CdZnTe2 in #156
functional: Stillinger-Weber (force field)
compression modulus: 48 GPa